a regular Si-Si bond near the interface of SiO2 on Si(001) (model 3), 1.5 Å into the Si from interface 1, at a site bonded to 1 O + 3 Si, Fermi level at the VBM of Si; HISS (remark: one site in one model; not checked against measurements); formation energy from the neutral site as built (charge +2) 1.21 eV; formation energy from the neutral site as built (charge 0) 0.00 eV